| Formula | Space group | Functional | Formation energy [eV per atom] |
|---|---|---|---|
| H2Si2O3 | No. 199 | PBE | -1.77 |
| Li8SiAs | No. 166 | PBE | -0.35 |
| LiRu4ZnP4 | No. 107 | r2SCAN | -0.57 |
| SrEuRh4As4 | No. 123 | r2SCAN | -0.90 |